Calculated properties

optB88-vdW//rev-vdW-DF2 gives detachment of CH3CH(CH3)NCHCHNC(CH3)CH3 from the Ni adatom of Ni(CH3CH(CH3)NCHCHNC(CH3)CH3)* on Ni(111), with CH3CH(CH3)NCHCHNC(CH3)CH3 remaining on the surface (remark: this method puts whole depositions too far uphill) an energy of reaction with all species adsorbed separately of 0.26 eV.
r2SCAN+rVV10 gives the band of the Si-O stretch of OH bonded to Hf and Si (one mode per cell) at the reacting site before the step O-HfCl3* + N2H4 → O-HfCl2(NHNH2)* + HCl (earlier: HfCl4 binds at O-H and loses Cl as HCl) on α-cristobalite SiO2(101) with a single-silanol density of 4.9 nm⁻² (simulation cell of 1.6 nm²) (remark: such values missed their lab check in r2SCAN+rVV10; less sure, as it couples to atoms that were held) a harmonic frequency of 829 cm-1 and a harmonic wavenumber ν̃ of the deuterated analogue (D instead of H) of 809 cm-1.
r2SCAN ΔSCF on r2SCAN+rVV10 geometries predicts that an F atom (bonded to C; one of 3 alike) of intact adsorbed CF3COOH on clean anatase-TiO2(101) slab (surface concentration Γ = 0.86 nm⁻²) (remark: not checked against measurements) has a F 1s core-electron binding energy shift (ΔCEBE) relative to F bound to C in an isolated CF3COOH molecule of -0.89 eV, an initial-state term of ΔE_B(F 1s) relative to F attached to C in CF3COOH gas of 0.11 eV and a screening contribution to the F 1s binding energy shift with respect to F bound to C in gaseous CF3COOH of -1.00 eV.
DD-PBE0 on HSE06 geometries gives P on C's site next to Sc on Si's site in 4H-SiC in P63mc (4H polytype, charge +1, spin 1/2, on the quasi-cubic site of C and the quasi-cubic site of Si, about Cs symmetry, nucleus: P with 3 Si at 2.14 to 2.16 Å and 1 Sc at 2.43 Å, part of the defect, 3.32 Å from the atom with the most spin) a site spin magnetisation (Voronoi-cell integration) of 0.007 electrons.
HSE06 ΔSCF predicts that an added N atom (bonded to 2 In at 2.04 to 2.08 Å and 2 Hf at 2.06 to 2.18 Å; 0.1 Å into the amorphous In2O3 from the interface) at an O vacancy with 2 N in place of 2 O beside it (charge +6; 0.7 Å into the amorphous In2O3 from the interface) in a stack of non-crystalline HfO2 layer over a non-crystalline In2O3 underlayer (remark: atoms' shifts narrowly missed their lab check; one small model of the interface; includes a wider rearrangement of the stack; an unsure alignment; atoms move off their sites; the defect has rebonded away from its first site) has a N 1s core level to amorphous In2O3 VBM energy separation (calibrated to one measured peak) of 393.83 eV.
HSE06 hybrid DFT predicts that an N vacancy with added O near the interface of Al2O3 on Al0.25Ga0.75N(0001) (1.5 Å into the Al0.25Ga0.75N from interface 1, the Ga face, (0001), of Al0.25Ga0.75N against Al2O3) (remark: one site in one model; shallow levels aren't counted) has a thermodynamically stable charge state for all Fermi levels in the Al0.25Ga0.75N gap of 1 e.
DFT (PBEsol) predicts that monoclinic CoGe in C2/m (remark: not checked against measurements) has a total Fermi surface area, summed over both spins of 26.2 Å⁻², a mean Fermi velocity v_F of 4.48 ×10⁵ m/s and a density of states at the Fermi level of 0.546 states/(eV atom).
PBEsol on r2SCAN geometries predicts that W diffusion by exchange with a vacancy in hexagonal niobium diboride in P6/mmm (replacing niobium, with a niobium-site vacancy as its partner) (remark: the same calculation in r2SCAN missed its lab check) has an extrinsic diffusion activation energy (fixed vacancy concentration) of 5.87 eV.
r2SCAN meta-GGA predicts that an O atom (neighbours Ga at 1.89 Å (which has 5 O), Zn at 1.90 Å (4 O), Zn at 1.94 Å (4 O); 3.25 Å from the defect) at an O vacancy holding two H (charge 0; as two H on metals; the missing O was bonded to 1 Ga and 3 Zn; nearest metals Zn at 1.6 Å, Ga at 2.0 Å, Zn at 2.2 Å, Zn at 2.3 Å and Ga at 3.3 Å) in amorphous Ga-Zn oxide (Ga:Zn = 1:5) (remark: not checked against measurements; a learned potential made the glass; with the core hole its sign may differ) has an O 1s binding energy shift in the initial-state approximation, relative to the O mean in the pristine film of -0.41 eV and an initial-state chemical shift of the O 1s XPS binding energy from the same atom's defect-free value of -0.33 eV.
r2SCAN+rVV10 gives the band of the antisymmetric deformation of CH3 bonded to N (4 modes per cell) at the reacting site after the step Si-H* + Mo(NtBu)2(NMe2)2 → Si-Mo(NtBu)2(NMe2)* + HNMe2 on Si(100)-(2×1):H with one H bonded to each Si of every dimer (simulation cell of 1.2 nm²) (remark: the product may have lower forms) a mean harmonic wavenumber weighted by IR intensity of 1474 cm-1 and a harmonic wavenumber ν̃ of the deuterated analogue (D instead of H) of 1058 cm-1.
RPBE//rev-vdW-DF2 gives the reaction H2* → 2 H* on Co/Si-terminated CoSi(100) precovered with 13.7 Si per nm² (A = 1.17 nm²) (remark: it binds differently on the clean surface) a transition-state energy relative to that on the clean surface, both referenced to the gas phase of 0.71 eV.
optB88-vdW//rev-vdW-DF2 predicts that the reaction TaH2(NH3)Cp2* → TaH(NH3)Cp2* + H* on N-terminated ε-TaN(10-11) (remark: the same calculation in rev-vdW-DF2 missed its lab check; an adsorbate's ring lies on the surface, and has nearly left its metal) has a forward activation barrier from the adsorbed reactant of 0.51 eV.
binary-encounter-Bethe (BEB) theory on Hartree-Fock orbitals with an ωB97M-V threshold gives gaseous RhBr(CO) (name: bromo(carbonyl)rhodium) (remark: not checked against measurements) an electron-impact total ionization cross section (TICS) at 10 eV of 0.201 Å² and an electron-impact total ionization cross section (TICS) at 12 eV of 1.09 Å².
r2SCAN+rVV10 on rev-vdW-DF2 geometries gives an ordered monolayer of the thiol C6HF5S (R-SH → RS* + ½ H2, R = pentafluorophenyl) on (111) face of bare iridium (Γ = 3.93 molecules nm⁻², 2/cell) (remark: not checked against measurements; a thicker slab probably binds a little more strongly) an energy of reaction per attached molecule starting from the unfunctionalised substrate and the gas (negative if downhill) of -2.01 eV.
HSE06 hybrid DFT predicts that S on the N site adjacent to Li on the Ga site in wurtzite gallium nitride (charge 0, spin 1/2, about Cs symmetry, nucleus: Ga with 4 N at 1.92 to 1.97 Å, 1.97 Å from the atom with the most spin) has a C_Q(⁶⁹Ga) of 19.7 MHz, a quadrupolar asymmetry parameter η_Q of 0.31, a site spin magnetisation (Voronoi-cell integration) of -0.002 electrons, an atomic s spin population ρ_s (PAW sphere) of -0.005 electrons, a net p-electron spin within the atom's projector augmented-wave sphere of -0.008 electrons and an atomic d spin population ρ_d (PAW sphere) of 0.011 electrons.
DFT (PBEsol) predicts that W diffusion along the coincidence interface of Cu(111) with β-Si3N4(0001) (9:1 supercell match, relative rotation 0°, with the strain (-0.3% and -0.3%) applied to Si3N4) (remark: the same calculation in r2SCAN missed its lab check; an idealized interface; may depend on the cell's width) has an activation energy in the easiest direction minus the bulk value of -0.29 eV and an E_a,gb(min) − E_a,bulk + ΔE_seg of -0.78 eV.
HSE06 hybrid DFT predicts that the As_2O≡Ga• defect near the interface of Al2O3 on cation-ended In0.5Ga0.5As(001) (0.5 Å into the In0.5Ga0.5As from interface 1, the upper cation-terminated (001) face of In0.5Ga0.5As against Al2O3, total charge 0, reaction: among the atoms of Ga• + NH3, a step that breaks N-H and forms Ga-H and Al-O) (remark: one path at one site in one model; an end point may not be fully relaxed; the path dips below its end; the products have a lower arrangement; not checked against measurements) has a ΔE_FS vs. DB⁰ + NH3(g) of 1.25 eV.
DFT-LDA predicts that a monolayer of SnS-type SnSiTe2 whose upper sublayer holds Si and Te and whose lower sublayer holds Sn and Te (geometry optimization started from a polar phase) (remark: not checked against measurements; another form is lower than the polar one) has an effective charge per metal atom averaged over the polar displacement of 6.8 e.
optB88-vdW//rev-vdW-DF2 predicts that the reaction Al(CH3)* → Al* + CH3* on Al-terminated D023-ZrAl3(110) (remark: this method puts whole depositions too far uphill) has an energy of reaction with all species adsorbed separately of 0.11 eV.
r2SCAN meta-GGA gives interstitial B in hexagonal vanadium disilicide in P6222 (energetically preferred site, B with 4 Si and 4 V neighbors) a ħω_min of the three B normal modes (frozen host) of 68 meV, a second-lowest of the three local vibrational mode energies of B (host atoms fixed) of 90 meV and a highest vibrational mode energy ħω of B (host atoms fixed) of 94 meV.
HSE06 hybrid DFT gives Si on Zr's site next to interstitial O in monoclinic ZrO2 in P21/c (charge -1, spin 1/2, about C1 symmetry, nucleus: Zr with 7 O at 2.08 to 2.21 Å, 3.28 Å from the atom with the most spin) (remark: this charge is never the stable one; the isotropic part is numerically unsure by about 3 MHz; the isotropic part lacks core polarization) a ⁹¹Zr Fermi contact term A_iso of 5.50 MHz.
PBE0-D3(BJ)/SMD//B3LYP-D4 predicts that the breaking of the silicon–silicon bond in SiH2(OH)-SiH3 (a molecular model of silicon) by the F⁻ anion with the NH4⁺ cation in water (reactants plus 3 explicit H2O, preformed etchant complex conc. 1 M, associative mechanism) (remark: this method missed its lab check; in ωB97M-V/SMD it lies below a neighboring minimum, so is no barrier from that side) has a free energy of the third activated complex (H transfer) relative to the sum of the individual reactant free energies at 25 °C of 43.0 kJ mol⁻¹.
HSE06 ΔSCF on r2SCAN+rVV10 geometries predicts that an F atom (bonded to 3 Mg of the surface) of reacted XeF2 (split into Xe (with no bond to the surface) and 2 × F (on Mg)) on clean MgO(100) surface (surface concentration Γ = 0.71 nm⁻²) (remark: its lab check passed, but had no case like this; other products may be lower) has a F 1s binding energy (referenced to the vacuum level of the adsorbate-free surface, calibrated to one measured line) of 689.23 eV.
HISS + transition-state theory with r2SCAN prefactors predicts that H interstitial in amorphous In-Ga-Zn-O (In:Ga:Zn = 1:2:1) (sample #6, 171 atoms) (remark: a learned potential made the glass; the activation energy is too high, to judge by measurements) has a log10 defect diffusivity (cm²/s), 200 °C, E_F at conduction band minimum, trapping at q = -1 of -12.9.